compound; space group; theory; result
Pd-Pt-Cu compound Pd4PtCu; P2/m; r2SCAN; "average QTAIM charge of Pd -0.02 e; average QTAIM charge of Pt -0.28 e; average QTAIM charge of Cu 0.36 e"
Ag6MgMo10O33; P1; r2SCAN+U; conduction-band effective mass 19.00 m_e
La2W3Si4 (lanthanum tungsten silicide); P2_1/c; r2SCAN; "plasma frequency ωp 2.23 eV; rms electron group velocity at EF 3.07 ×10⁵ m/s; ρ·λ 33.4 ×10⁻¹⁶ Ω m²; minimum plasma frequency 1.57 eV; maximum plasma energy ħω_p 2.65 eV; ρ × λ (best axis) 24.8 ×10⁻¹⁶ Ω m²"
Sr-Mg-Pt compound SrMgPt; P4/nmm; r2SCAN; "average volume of strontium atoms by Bader partitioning 21.1 Å3; average volume of magnesium atoms by Bader partitioning 7.0 Å3; average volume of platinum atoms by Bader partitioning 45.4 Å3"